Calculated properties

Calculations on hexagonal Zr$_2$Ta$_2$SiB$_6$ in P$\bar{6}$m2 with r2SCAN yield a D$_{calc}$ of 8.74 g/cc, an energy of cohesion of 7.14 eV per atom and a density of states at the Fermi level of 0.197 per eV per atom.
Calculations on R-3c Ti2O3(11-20) on Fm-3m MgO(100) with r2SCAN+rVV10 (remark: this method failed a lab check: work of separation) yield an interfacial work of separation of 1.07 J m-2.